Calculated properties

- Sr₂ScO₃H in I4mm, no. 107: PBEsol isotropic shear modulus μ (Hill approximation) 53.88 GPa, VRH-averaged elastic modulus E 136.6 GPa, second-order elastic constant C11 185.6 GPa, second-order elastic constant C12 60.79 GPa, second-order elastic constant C13 55.27 GPa
- ordered Ba₀.₅Sr₀.₅PtGe₃ in Amm2, no. 38, -1.5% [001] uniaxial strain, lateral dimensions fixed: rev-vdW-DF2 average DOS within approximately ±0.2 eV of the Fermi level 0.325 states/eV per atom, E_strain 1.843 meV atom⁻¹, σ (uniaxial, tension positive) -1.887 GPa
- Cd3Zn2Se2Te3 in R3m: Stillinger-Weber (force field) lowest optical phonon frequency at Γ (imaginary shown as negative) 34.34 cm⁻¹
- NbIr₂Al in Fm3̄m, no. 225: HSE06 atomic volume 15.1 Å^3/atom
- Zn₃PBrI₂ in Pm, no. 6: PBEsol E_form -0.60 eV atom⁻¹
- Pd₅AgSi in P4/mmm, no. 123: PET-OMat-S (machine-learned potential) lowest optical phonon frequency at Γ (imaginary shown as negative) 75.40 cm⁻¹
- ZnPSe2S in P-1: MACE-MPA-0+D3(BJ) (machine-learned potential) bulk modulus 40 GPa
- NbPd₅Zn in P4/mmm, no. 123: PET-OMat-S (machine-learned potential) E_form -0.38 eV atom⁻¹
- Al₃PAsSb in C222₁, no. 20: mBJ calculated Eg^dir 1.891 eV
- ordered Ag₂CdIn₀.₅Ga₀.₅ in Cmmm, no. 65: BEEF-vdW average DOS within approximately ±0.2 eV of the Fermi level 0.307 states/eV per atom
- Zr2CuP in Amm2: PET-OMat-S (machine-learned potential) (remark: without LO-TO splitting) top zone-centre optical mode 338 cm⁻¹
- CoAl4 in R-3m: WC net spin moment 0.11 Bohr magnetons per atom